Task: estimate the HSE06-D3(BJ)//r2SCAN+rVV10 result for the reaction Te (adatom) + As (top layer) → Te (top layer) + As (adatom) (an adatom's exchange into the top layer) on clean InAs(110) (1.57 nm² cell) (remark: not checked against measurements).
Answer: reaction energy ΔE 0.16 eV

Q: What does r2SCAN give for W diffusion via vacancies in ZrSi₂ (zirconium disilicide) (Cmcm) (replacing Zr, paired with a vacancy on the Zr sublattice, axis lengths c < a < b)?
A: The Bader charge of W in the lowest-energy configuration is 0.36 e, the local magnetic moment on W in the most stable configuration is 0 μ_B, the defect-induced volume change upon relaxation, lowest-energy state is -17.9 Å^3 and the closest W-Si contact in the lowest-energy structure is 2.59 Å.

Task: estimate the r2SCAN+rVV10 result for the band of the bend of OH bonded to two Al and Ru (the lower in wavenumber of 2 such; one mode per cell) at the reacting site after the step Ru(dmbd)(CO)3 → Ru(dmbd)(CO)2* + CO (dmbd = 2,3-dimethylbutadiene) on OH-terminated α-Al₂O₃(0001) with 15.3 bridging OH nm⁻² (cell area 1.4 nm²) (remark: the product may have lower forms).
Answer: relative contribution of the named vibration to the band 76 %

Task: estimate the DD-r2SCAN result for Al_Hf–v_O in monoclinic hafnia (P2₁/c) (4-fold Hf-coordinated O site, mean distance 2.20 Å, total magnetic moment 0 μB for q = -1 and 1 μB for q = -2) (remark: the pair isn't bound at some charges; such values missed their lab check).
Answer: Franck-Condon photoionization energy for electron release from charge -2 1.40 eV

Q: What does r2SCAN+rVV10 give for the reaction Nb-O + H2S → Nb-SH + H-O of one molecule with one Nb-O bond in amorphous Nb₂O₅ network (in the reactant complex for cleavage of one typical Nb–O bond (length 1.94 Å, Nb–O–Nb angle 166°, Nb center bound to 7 O, departing O to 2 Nb)) (remark: a learned potential made the glass)?
A: The distance between the attacked Nb and the leaving O is 1.99 Å, the distance of the molecule's sulfur atom from the attacked niobium atom is 2.65 Å, the S(molecule)–H(transferred) distance is 1.34 Å and the interatomic distance between the departing O and the migrating H is 2.52 Å.

Task: estimate the LDA result for anatase TiO2 with 3 B for Ti and 1 interstitial B in 12 formula units (lowest arrangement found, stress-free, space group P1, the ideal anatase cell's axes a ≤ b) (remark: not checked against measurements; includes local shifts around the defects).
Answer: average polar shift of Ti in the a direction 0.121 Å, mean Ti polar displacement along the b axis 0.010 Å, average c-axis polar displacement of titanium atoms 0.072 Å and P_ionic from formal oxidation states 21.6 μC/cm2

Task: estimate the r2SCAN result for an In atom (neighbours O at 2.06, 2.13, 2.16 and 2.19 Å; H at 1.87 Å; nearest metal Ga at 3.14 Å; 1.87 Å from the defect) at interstitial H (charge -1; as H on metal; nearest metals In at 1.9 Å, In at 2.0 Å, Ga at 2.7 Å, In at 3.2 Å and In at 3.2 Å) in a-In-Ga-O (cation ratio In:Ga = 3:1) (remark: not checked against measurements; a learned potential made the glass; usually not the lowest form at this charge; includes a lasting rearrangement of the glass; without the cell's charged background, about 0.2 eV higher per unit of positive charge; with the core hole its sign may differ).
Answer: In 1s BE shift (initial state only) vs. mean In BE of the defect-free film 0.21 eV and initial-state chemical shift of the In 1s XPS binding energy from the same atom's defect-free value -0.19 eV

Q: What does PBEsol ΔSCF on r2SCAN+rVV10 geometries give for a surface Al atom (bonded to 8 Al, and to Pt of the adsorbate; level with the adsorbate-free surface's top heavy atom) beside reacted Pt(MeCp)Me3 (split into C3H9Pt (on Al) and C6H7 (on Al)) on adsorbate-free Al(111) (at a coverage of 0.91/nm²) (remark: its lab check passed, but had no case like this; other products may be lower)?
A: The binding energy of the Al 2p3/2 photoemission line (zero at the Fermi level, calibrated using one measured line) is 72.86 eV and the Al 2p3/2 CLS relative to the substrate component is 0.22 eV.

Task: estimate the r2SCAN result for an O atom (bonded to 1 In, 1 Ga and 2 Zn at 1.87 to 2.19 Å) in amorphous oxide with a metal composition of In:Ga:Zn = 2:1:2 (pristine, quenched model 7) (remark: such values missed their lab check; a learned potential made the glass).
Answer: ¹⁷O QCC (C_Q) 2.15 MHz and quadrupolar asymmetry parameter η_Q 0.74

Q: What does rev-vdW-DF2 give for the band of the Ge-Si stretch of SiH3 bonded to Ge (one mode per cell) at the reacting site after the step Si2H6(g) → SiH3* + SiH3* (at neighbouring atoms of two dimers in one row (bare Si and bare Ge)) on otherwise H-terminated Si(001)-2×1 (cell area 2.4 nm²) (remark: the product may have lower forms; less sure, as it couples to atoms that were held)?
A: The harmonic wavenumber is 335 cm^-1.

Q: What does harmonic transition-state theory on r2SCAN+rVV10//rev-vdW-DF2 give for the dissociation of adsorbed Si₂H₆ into SiH₃SiH₂* and H* on Rh(211) bearing 1.7 hexafluoroacetylacetonate per nm² (1.78 nm² cell, hfac: hexafluoroacetylacetonate) (remark: the same calculation in rev-vdW-DF2 missed its lab check on clean surfaces' barriers; the layer has a lower arrangement that the search missed; the search may have missed a lower arrangement of the layer; the saddle is mainly another motion than the bond's breaking; the slab's lower magnetic state isn't used)?
A: The base-10 logarithm of the reaction probability per incident gas molecule at 300 °C, if not blocked by the layer is -1.3.

Task: estimate the TASK on r2SCAN geometries result for α-Ga2O3 (R-3c) with Al on 1.56% of the Ga sites (6.5×10²⁰ cm⁻³) (periodic array of neutral dopants, at the undoped r2SCAN lattice, no spin-orbit coupling) (remark: the same calculation in HSE06 missed its lab check).
Answer: calculated ΔE_g on doping (host-like band edges) 0.017 eV

Q: What does rev-vdW-DF2 give for molybdenum cluster (n = 2) on a monolayer MoTe₂ support (unreacted on the surface) (remark: the same calculation in r2SCAN+rVV10 missed its lab check; the cluster lies on the sheet's other side; rests on an intact structure that is metastable against reacting with the surface)?
A: The energy of the non-flat (heaped or upright) geometry referenced to the flat-lying geometry is 0.05 eV.

Task: estimate the LAK on r2SCAN geometries result for InGaZnO₄ (space group R3m) with 4% Ti substitution on the In sublattice (4.9×10²⁰ cm⁻³) (crystalline, Ga and Zn in distinct layers, ordered neutral dopants, lattice constants fixed at pristine r2SCAN values, SOC neglected) (remark: not checked against measurements; one dopant per cell can't show mixed charge states).
Answer: number of free electrons donated by each dopant atom 1

Task: estimate the HSE06 result for an O vacancy (charge +1; the missing O was bonded to 2 In and 2 Ga; nearest metals Ga at 1.7 Å, In at 2.0 Å, In at 2.4 Å, Ga at 2.5 Å and Ga at 3.4 Å) in a-In-Ga-O (cation ratio In:Ga = 1:2) (remark: not checked against measurements; a learned potential made the glass).
Answer: energy with respect to the mean of the two adjacent charge states (positive means this state is never stable) 1.35 eV

Q: What does binary-encounter-Bethe (BEB) theory on G0W0 levels//ωB97X-D3(BJ) give for gaseous RuOCl4 (name: tetrachlorooxoruthenium) (remark: not checked against measurements)?
A: The total cross section for ionization by electron impact at 12 eV is 0.297 Å², the total cross section for ionization by electron impact at 15 eV is 2.64 Å², the total cross section for ionization by electron impact at 20 eV is 7.29 Å², the total cross section for ionization by electron impact at 30 eV is 13.6 Å², the total cross section for ionization by electron impact at 50 eV is 18.7 Å² and the total cross section for ionization by electron impact at 70 eV is 19.7 Å².